Sn3InO (Pm-3m); GAM; incompressibility: 46 GPa
ordered Al0.5In0.5Se2 (C2/m); PET-OMat-S+D3(BJ) (machine-learned potential); E_f: -0.49 eV/atom